Task: estimate the PET-OMat-S+D3(BJ) (machine-learned potential) result for NiPt₂Ti₂ZrGe₃ in Imm2.
Answer: cell volume per atom 17 Å^3/atom

Task: estimate the rVV10 result for Si₆H₁₆O₄P₂ in P-1.
Answer: cell volume per atom 13 Å^3/atom

Q: What does r2SCAN give for Sn₄Pd₂Sc₃ in P-6?
A: The cell volume per atom is 21 Å^3/atom.

Q: What does PBEsol give for AuIn2SnBi in P3m1 (+1.5% biaxial strain in the (0001) plane)?
A: The cell volume per atom is 27 Å^3/atom.

Task: estimate the PET-OMat-S (machine-learned potential) result for CrRuFeGa in F-43m.
Answer: cell volume per atom 13 Å^3/atom

Q: What does PBEsol give for MgCdSe2 in P-6m2?
A: The cell volume per atom is 26 Å^3/atom.

Task: estimate the PBEsol result for ScMnAsO in P4/nmm (spins up-up-down-down).
Answer: cell volume per atom 14 Å^3/atom

Task: estimate the PBEsol result for TcBa₂O₄ in I4/mmm.
Answer: cell volume per atom 15 Å^3/atom